DFT results

Crystal & Theory & Remark & Result \\
\hline
Y0.5Bi0.5Al0.25In0.75O3/Sr0.5Ba0.5TiO3 heterostructure on Sr0.5Ba0.5TiO3(001) & a dielectric-dependent hybrid with spin–orbit coupling & - & barrier height for holes going from Y0.5Bi0.5Al0.25In0.75O3 to Sr0.5Ba0.5TiO3 0.609 eV; calculated band gap E$_g$ of Y$_{0.5}$Bi$_{0.5}$Al$_{0.25}$In$_{0.75}$O$_3$ 4.095 eV; calculated band gap E$_g$ of Sr0.5Ba0.5TiO3 3.286 eV \\
PbSnO$_3$/KSb$_{0.75}$Ta$_{0.25}$O$_3$ heterostructure on PbSnO$_3$(001) & a dielectric-dependent hybrid with spin–orbit coupling & - & barrier height for holes going from PbSnO3 to KSb0.75Ta0.25O3 0.799 eV; calculated band gap E$_g$ of PbSnO$_3$ 3.003 eV; calculated band gap E$_g$ of KSb0.75Ta0.25O3 2.384 eV \\
CdSe$_{0.625}$S$_{0.375}$/AlSb heterostructure on InAs(110) & HSE06 with spin–orbit coupling & - & barrier height for holes going from CdSe0.625S0.375 to AlSb -1.400 eV; calculated band gap E$_g$ of CdSe0.625S0.375 1.527 eV; calculated band gap E$_g$ of AlSb 1.362 eV \\
Mg$_{0.125}$Cd$_{0.875}$Se/InAs heterostructure on InAs(110) & HSE06 with spin–orbit coupling & - & barrier height for holes going from Mg0.125Cd0.875Se to InAs -0.888 eV; calculated band gap E$_g$ of Mg0.125Cd0.875Se 1.615 eV; calculated band gap E$_g$ of InAs 0.300 eV \\
BaSnO$_3$/BaTi$_{0.75}$Hf$_{0.25}$O$_3$ heterostructure on BaSnO$_3$(001) & a dielectric-dependent hybrid with spin–orbit coupling & - & barrier height for holes going from BaSnO3 to BaTi0.75Hf0.25O3 -0.665 eV; calculated band gap E$_g$ of BaSnO$_3$ 3.031 eV; calculated band gap E$_g$ of BaTi0.75Hf0.25O3 3.290 eV \\
CaSn$_{0.75}$Zr$_{0.25}$O$_3$/KTaO$_3$ heterostructure on KTaO$_3$(001) & a dielectric-dependent hybrid with spin–orbit coupling & - & barrier height for holes going from CaSn0.75Zr0.25O3 to KTaO3 -0.558 eV; calculated band gap E$_g$ of CaSn0.75Zr0.25O3 5.676 eV; calculated band gap E$_g$ of KTaO$_3$ 3.775 eV \\
Al$_{0.9375}$In$_{0.0625}$N/Ga$_{0.6875}$Al$_{0.3125}$N heterostructure on AlN(0001) & HSE06 with spin–orbit coupling & this method failed a lab check: barrier for holes & barrier height for holes going from Al0.9375In0.0625N to Ga0.6875Al0.3125N -0.425 eV \\
β-Al0.75Ga1.25O3/β-Al1.5Ga0.5O3 on β-Al1.5Ga0.5O3(010) & a dielectric-dependent hybrid with spin–orbit coupling & this method failed a lab check: barrier for holes & barrier height for holes going from β-Al$_{0.75}$Ga$_{1.25}$O$_3$ to β-Al$_{1.5}$Ga$_{0.5}$O$_3$ 0.151 eV \\